With PET-OMAD-S (machine-learned potential), we obtain for monoclinic Pb₅S₂SeTe₂ (010) (C2/m, No. 12) (8.7 Å film) a surface formation energy of 0.31 J m⁻².
With PBEsol, we obtain for orthorhombic ordered Ta₀.₇₅Nb₀.₂₅N (100) (Imm2, No. 44) (7.3 Å film) a surface formation energy of 3.38 J m⁻².
Calculations on hexagonal Au₂PdLa₃Mg₃ (101̄0) (P6̄2m, No. 189) (20.1 Å film) with MACE-MPA-0 (machine-learned potential) yield a surface formation energy of 0.81 J m⁻².
Calculations on rhombohedral Pb₃MgS₄ (112̄0) (R3̄m, No. 166) (4.0 Å film) with PBEsol yield a surface formation energy of 0.26 J m⁻².
Calculations on the (10-10) surface of SrAu2In (P63/mmc) (8.3 Å film) with WC (remark: doubtful: it includes the strain energy of another functional's geometry) yield a surface formation energy of 1.09 J m⁻².
With r2SCAN+rVV10, we obtain for orthorhombic CoHfSi (010) (Pnma, No. 62) (5.7 Å film) a surface formation energy of 2.85 J m⁻².
Calculations on the (11-20) surface of Sc2O (P-3m1) (6.4 Å film) with PET-MAD-S 1.6 (machine-learned potential) yield a surface formation energy of 1.20 J m⁻².
Calculations on tetragonal ZnAg₂SiO₄ (100) (I4̄, No. 82) (12.4 Å film) with PBEsol yield a surface formation energy of 0.79 J m⁻².
With PBEsol, we obtain for tetragonal HfMgSb (001) (P4/nmm, No. 129) (14.7 Å film) a surface formation energy of 0.63 J m⁻².
With AM05, we obtain for 2H-silver aluminate (101̄0) (5.0 Å film) (remark: doubtful: it includes the strain energy of another functional's geometry) a surface formation energy of 1.04 J m⁻².
Calculations on rhombohedral CuSr₂O₂Br (112̄0) (R3̄m, No. 166) (6.0 Å film) with PET-OMat-S (machine-learned potential) yield a surface formation energy of 0.62 J m⁻².
With MEAM (force field), we obtain for the (10-10) surface of Mg5Y (R32) (6.4 Å film) a surface formation energy of 0.85 J m⁻².
Calculations on hexagonal AlHf₄C₂Se (112̄0) (P6̄m2, No. 187) (6.6 Å film) with r2SCAN+SOC (remark: doubtful: it includes the strain energy of another functional's geometry) yield a surface formation energy of 2.21 J m⁻².
Calculations on orthorhombic Al₆CuRu₃ (010) (Amm2, No. 38) (8.7 Å film) with r2SCAN yield a surface formation energy of 1.71 J m⁻².
With r2SCAN+D4, we obtain for monoclinic Ba₂SiO₂S₂ (010) (P2₁/m, No. 11) (6.1 Å film) a surface formation energy of 0.56 J m⁻².
Calculations on cubic Ti₆CSb₂ (101) (Fm3̄m, No. 225) (14.3 Å film) with HISS (remark: doubtful: it includes the strain energy of another functional's geometry) yield a surface formation energy of 1.43 J m⁻².
Calculations on monoclinic Ni₂Pt₄Fe₃ (100) (C2/m, No. 12) (3.9 Å film) with MACE-MPA-0 (machine-learned potential) yield a surface formation energy of 2.10 J m⁻².
Calculations on the (101) surface of TaRu5Si4 (P4/mmm) (11.4 Å film) with r2SCAN+rVV10+SOC (remark: doubtful: it includes the strain energy of another functional's geometry) yield a surface formation energy of 3.18 J m⁻².
With EAM (force field), we obtain for trigonal AlCuPt (112̄0) (P3̄m1, No. 164) (6.4 Å film) a surface formation energy of 1.67 J m⁻².
Calculations on the (001) surface of Cs3H2F (Immm) (19.6 Å film) with PBEsol yield a surface formation energy of 0.23 J m⁻².
With rigid-ion Morse (force field), we obtain for B8 barium oxide (101̄0) (16.2 Å film) a surface formation energy of 0.85 J m⁻².
With r2SCAN, we obtain for tetragonal Al₅Ni₂Nb (100) (I4/mmm, No. 139) (3.9 Å film) a surface formation energy of 1.95 J m⁻².
Calculations on tetragonal Ga₄Rh₅Fe (110) (P4/mmm, No. 123) (6.3 Å film) with PBEsol yield a surface formation energy of 1.70 J m⁻².
With LDA, we obtain for tetragonal MoW₂ (110) (I4/mmm, No. 139) (11.1 Å film) (remark: doubtful: it includes the strain energy of another functional's geometry) a surface formation energy of 3.56 J m⁻².